{"formula": "amorphous InGaZnO4", "case": "defect-free, quenched sample 5", "xc": "HSE06 ΔSCF on r2SCAN geometries", "remark": "such values missed their lab check; a learned potential made the glass", "shift in the average binding-energy separation (O 1s minus In 3d) with respect to crystalline In2O3 [eV]": 0.07, "avg. O 1s − Ga 2p BE separation shift (sample minus β-Ga2O3 crystal) [eV]": -0.19, "shift in the average binding-energy separation (O 1s minus Zn 2p) with respect to crystalline ZnO [eV]": -0.27}